Simulation summary

Within B3LYP-D4/C-PCM with no outer waters, TeO2F4²⁻ (aq) (octahedral, singlet) is found to have a Te–F bond length of 2.003 Å and a Te–oxo bond length of 1.844 Å.